Computed values

Calculations on ordered Nb2In0.5Ga0.5C [#187] with PBEsol yield a computed band gap of 0.00 eV.
Calculations on Ca2VNi2 [#12] with PBEsol yield an isotropic aggregate VP of 4.949 km/s, a polycrystalline transverse sound velocity of 2.600 km/s and a Debye characteristic temperature from elastic data of 324.8 K.
Calculations on V2ZrN [#65] with PBEsol (remark: without LO-TO splitting) yield a highest Γ-point phonon frequency of 641 cm-1.
With LDA, we obtain for Hf4N [#221] (remark: doubtful: it includes the strain energy of another functional's geometry) a heat of formation of -0.96 eV/atom.
With rev-vdW-DF2, we obtain for CaLiAuAl [#36] (lattice fixed to that of CaMgAuAl) an electronic density of states near the Fermi level (within about 0.2 eV) of 0.473 states/eV per atom.
With PBEsol, we obtain for ordered GaP0.8Sb0.2 [#119] a heat of formation of -0.31 eV/atom.
Calculations on scheelite-type LuVO4 [I41/a] (+1% biaxial strain in the (110) plane, other dimensions held) with PBEsol yield a softest optical mode frequency at q = 0 (negative if unstable) of 105.4 cm-1, an ε∞ (isotropic average) of 5.270 and a static refractive index n(0) averaged over directions of 2.296.
With LDA (VWN), we obtain for ordered PtS0.6SeTe0.4 [#156] (at a pressure of 4 GPa) an electronic density of states near the Fermi level (within about 0.4 eV) of 0.303 states/eV per atom.
With SCAN+rVV10, we obtain for La3Y3In2GaGe3 [C2] (remark: doubtful: it includes the strain energy of another functional's geometry) a heat of formation of -0.82 eV/atom.
With PBEsol, we obtain for Al2Pt [I4/mcm] a ρ0 × λ (∥ c) of 12.29 10⁻¹⁶ Ω m².
With PBEsol+DMFT, we obtain for Ni7Al [I4/mmm] (-0.75% biaxial strain in the (100) plane) a largest long-lived d-shell local moment in the paramagnetic state of 0.276 μ_B, a largest instantaneous d-electron local moment of 1.039 μ_B and a m*/m_band of 1.942.
Calculations on TaHfWMo [P4mm] with LDA yield an electronic density of states near the Fermi level (within about 0.2 eV) of 1.107 states/eV per atom and an average Fermi velocity of 5.046 10⁵ m/s.